First-principles data

| crystal | case | theory | remark | electron affinity [eV] |
|---|---|---|---|---|
| HfSe2 | sheet | GGA-PBEsol | - | 5.04 |
| InSbTe3 | sheet | GGA-PBEsol | doubtful | 4.58 |
| BiSbSTe$_{2}$ | two-dimensional structure | HSE06@PBE | doubtful | 4.09 |
| VS2 | sheet, on the lattice of WS2 | GGA-PBE | - | 5.96 |